In₆B (C2/m) was studied in DFT-r2SCAN, where its V/N equals 23.9 A^3/atom.

Cu₂FeSc₃O₇ (R3m) was studied in r2SCAN+U, where its V/N equals 12.2 A^3/atom.

NaFe₂Cl₈ (C2/m) was studied in r2SCAN+U+rVV10, where its V/N equals 28.4 A^3/atom.

Within DFT-r2SCAN, Pd₅Si₂F₂ (P1̄) is found to have a V/N of 14.5 A^3/atom.

MgTi3Mn2Pd2 (P4/mmm) was studied in r2SCAN+rVV10, where its V/N equals 14.1 A^3/atom.

Within DFT-r2SCAN, Ba₂GdRuO₅N (I4mm) is found to have a V/N of 15.1 A^3/atom.

Ni4AlPSe4 (R3m) was studied in r2SCAN+rVV10, where its V/N equals 17.4 A^3/atom.

Within r2SCAN+rVV10, AlGe2N3 (Pca21) is found to have a V/N of 12.5 A^3/atom.

Within DFT-r2SCAN, Sc₂W (P4/nmm) is found to have a V/N of 21.9 A^3/atom.

Nb₄Fe₃CoSb₄ (P4̄3m) was studied in DFT-r2SCAN, where its V/N equals 17.4 A^3/atom.

BaIr₂Al₂ (I4/mmm) was studied in DFT-r2SCAN, where its V/N equals 19.9 A^3/atom.

Within DFT-r2SCAN, Ir₂Si₃ (C2/m) is found to have a V/N of 15.0 A^3/atom.